tantalum diffusion along the CSL heterointerface of Cu(111) and β-phase Si$_3$N$_4$(0001), 9:1 coincidence cell, rotation angle 0°, Si$_3$N$_4$ strained by -0.3% and -0.3% by r2SCAN meta-GGA (remark: this method missed its lab check; an idealized interface) => energy of the substitutional Ta above the most stable state of Ta there 0.00 eV, energy of the pair of substitutional Ta and a vacancy on Cu sites above the most stable state of Ta there 0.06 eV, energy of the Ta interstitial or interstitialcy above the most stable state of Ta there 0.39 eV